Calculations on NH2* on Ru(10-15) (periodic surface cell of 1.35 square nanometres) with rev-vdW-DF2 (remark: at best metastable in rev-vdW-DF2; a forced packing, past saturation) yield a Φ at 17.7 adsorbates per nm² of 3.30 eV and a Bader net charge per adsorbed species (mean) at 17.7/nm² of -0.36 e.
Calculations on an adlayer of tmeda on Ni/Si-terminated NiSi(111) (1.54 nm² cell, tmeda: tetramethylethylenediamine) with rev-vdW-DF2 yield a Φ at 0.6 adsorbates per nm² of 3.37 eV, a Bader net charge per adsorbed species (mean) at 0.6/nm² of -0.01 e, a Φ at 1.3 adsorbates per nm² of 2.56 eV, a Bader net charge per adsorbed species (mean) at 1.3/nm² of -0.04 e, a Φ at 1.9 adsorbates per nm² of 2.54 eV and a Bader net charge per adsorbed species (mean) at 1.9/nm² of -0.06 e.
Calculations on iridium (100) surface, bare before adsorption, with 10.2 × 10¹⁴ H atoms/cm² adsorbed (in-plane supercell area: 1.18 nm2) with rev-vdW-DF2//r2SCAN+rVV10 (remark: r2SCAN+rVV10 missed its lab check on level shifts) yield a work function of 5.69 eV and a ΔΦ relative to the unmodified surface of -0.12 eV.
With rev-vdW-DF2//r2SCAN+rVV10, we obtain for copper (110) surface, bare before adsorption, with 2.8 × 10¹⁴ Cl atoms/cm² adsorbed (in-plane supercell area: 0.72 nm2) (remark: r2SCAN+rVV10 missed its lab check on level shifts) a work function of 5.48 eV and a ΔΦ relative to the unmodified surface of 0.75 eV.
Calculations on a free-standing 2.9 nm thick (110) film of Mo (Im-3m) (13 atomic layers, with 7.1 N atoms/nm² adsorbed in an ordered layer on the top face) with PBEsol on rescaled r2SCAN geometries (remark: this method missed its lab check on elements' work functions) yield a work function Φ averaged over both faces of 5.10 eV.
With PBEsol on rescaled r2SCAN geometries, we obtain for a free-standing 5.07 nm thick (111) film of Al (Fm-3m) (22 atomic layers) (remark: this method missed its lab check on elements' work functions) a work function of 4.11 eV.